{"formula": "NiAs-type CuSn", "sg": "P6_3/mmc", "xc": "TASK", "remark": "not checked against measurements", "ρλ along the a axis at constant λ [×10⁻¹⁶ Ω m²]": 8.79, "(ρ₀λ)_c, constant mean free path [×10⁻¹⁶ Ω m²]": 10.2, "direction-averaged ρ₀λ product (constant mean free path approximation) [×10⁻¹⁶ Ω m²]": 9.22}
{"formula": "otherwise H-terminated Si(110)", "case": "reaction SiH2Cl* → SiH* + HCl(g) (elimination from an adsorbed fragment; the group's Cl leaves with one of its own H atoms) at two bonded surface atoms (Ge-SiH2Cl and Ge-H), slab model with a 1.25 nm² lateral cell", "xc": "RPBE//r2SCAN+rVV10", "remark": "not checked against measurements", "ΔE_rxn (separated products) [eV]": 2.43, "reaction energy, final state = products on the surface before desorption [eV]": 2.36, "desorption energy E_des (gaseous product) [eV]": 0.08}